{"formula": "reaction Mo(acac)3(g) + 18 N2O(g) → Mo(s) + 9 CO2(g) + 6 CO(g) + 21/2 H2(g) + 18 N2(g)", "case": "acac: acetylacetonate", "xc": "rev-vdW-DF2", "remark": "this method missed its lab check, putting depositions too far uphill", "ΔEel for the reaction [eV]": -29.83, "free energy of reaction, ΔGr, at 200 °C and a partial pressure of 1 bar for each gas [eV]": -49.51, "free energy of reaction, ΔGr, at 300 °C and a partial pressure of 1 bar for each gas [eV]": -52.94, "free energy of reaction, ΔGr, at 400 °C and a partial pressure of 1 bar for each gas [eV]": -56.42}